[PET-MAD-S 1.6+D3(BJ) (machine-learned potential)] AlBAs2 (P-6m2) (remark: doubtful: it relaxed to a cell whose proportions differ from the given one's by over 8%): formation enthalpy = 0.52 eV per atom
[rigid-ion Morse (force field)] MgSnO₃ (I4/mcm): average volume per atom = 11.9 Å³/atom
[PBEsol] Tl₃AsSe₂S (Cm): calculated lowest direct band-gap energy E_dir = 0.329 eV
[PBE+U] CuGaOSe (P3m1): average volume per atom = 17.0 Å³/atom